Calculations on Ca<sub>3</sub>Zn<sub>6</sub>As<sub>3</sub>BiP<sub>2</sub> in P31m (-1.6% strain applied along the [11-20] axis) with HSEsol yield a theoretical band gap E<sub>g</sub> of 1.03 eV.
With LAK, we obtain for PbZrO2Se in P4/mmm a theoretical band gap E<sub>g</sub> of 1.60 eV.
Calculations on YInAl<sub>2</sub>N<sub>4</sub> in P2/m with HSE03 yield a theoretical band gap E<sub>g</sub> of 2.40 eV.
Calculations on rocksalt VN (lattice fixed to that of VC) with r2SCAN yield a theoretical band gap E<sub>g</sub> of 0.00 eV. As measured, unstrained VN (NaCl type, Fm-3m) has a band gap of 0 eV (a metal, no gap).